WRuO4 [P-421m], (001) surface, 11.3 Å film | r²SCAN | E_vac − E_VBM: 5.7 eV
HfGeO4 [I41/a], (001) surface, 7.9 Å film | PBE | average nearest-neighbor distance: 1.858 Å | film thickness (nucleus to nucleus): 7.124 Å | minimum nearest-neighbour distance: 1.806 Å
Mg₄SnSiGe₂O₁₂ [P1] | PBEsol | atomic volume: 11 Å³/atom
In₃GaAl₂As₂Sb₄ [C2] | r²SCAN | crystal density: 6.376 g/cc | average nearest-neighbor distance: 2.751 Å | lattice parameter a: 7.763 Å | b-axis length: 23.58 Å | c lattice constant: 3.145 Å | lattice parameter β (conventional cell): 90.12 degrees
KFeSe2 [C2/c] | PBEsol | lattice parameter a: 7.117 Å | b-axis length: 11.52 Å | c lattice constant: 5.421 Å
Ni2O3 [R-3c], (0001) surface, 8.8 Å film | PBE | electron affinity χ: 5.2 eV
HfTiN [Pmn21] | PBEsol | E_f: -1.4 eV per atom
In2GaAsSb2 [P3m1], Sn substituting for Sb (next to 1 Ga and 3 In), 1 in 8 | PBEsol | substitutional energy: 0.5 eV